Simulation summary

We ran PBEsol on Lu3 O4 Sc1 Se3 [Amm2, No. 38] (on the lattice of Lu3ScS3O4) (remark: doubtful: the k-mesh, or the interpolation on it, may be too coarse) and found that its ε_s is 34.2.

When Ba2 Po1 Te1 [P4/mmm, No. 123] is calculated with r2SCAN+D4, the ε_s is 12.0.

When Al5 N3 O3 [Pmm2, No. 25] is calculated with PBEsol, the ε_s is 7.2.

When K2SrI4 [C2/m] is calculated with PBEsol, the ε_s is 6.5.